Computed values

Cu2ZrP2 (P-3m1) / PET-OMat-S (machine-learned potential) / V/N 16 Å³/atom
HfZr2O3 (P-62c) / r2SCAN / V/N 13 Å³/atom
trigonal AlGa2In3P6 (P3m1, No. 156) / PBEsol / V/N 23 Å³/atom
Zn4S3Se (Pmn21) / PBEsol / V/N 20 Å³/atom
orthorhombic GaCrIr2O8 (Immm, No. 71) / SevenNet-0 (machine-learned potential) / V/N 11 Å³/atom
cubic SnTi3 (Pm-3m, No. 221), +1.6% biaxial strain in the (001) plane / r²SCAN+SOC / V/N 18 Å³/atom
tetragonal BiLiOSe (P4/nmm, No. 129) / MS1 / V/N 18 Å³/atom
tetragonal ZnCdSi2As4 (I-4, No. 82), +2% biaxial strain in the (100) plane / r2SCAN / V/N 23 Å³/atom